First-principles data

Within PBEsol, orthorhombic NiCo₆Ti₅ [Immm] (under 3 GPa) is found to have a theoretical bandgap of 0.00 eV.
Measurements on unstrained CdS (sphalerite, F-43m) find a band gap of 2.42 eV (298 K). zinc-blende CdS [F4̄3m] (strained +0.75% in shear between [110] and [001]) was studied in r²SCAN, where its theoretical bandgap equals 1.53 eV.